DFT results

Calculations on perovskite SrTiO3 with 3 Hf for Ti in 8 formula units (one quasi-random cell, stress-free) with LDA (remark: not checked against measurements) yield an excess energy over a mechanical mixture of 0.625 perovskite SrTiO3 and 0.375 perovskite SrHfO3 of 72.7 meV per formula unit.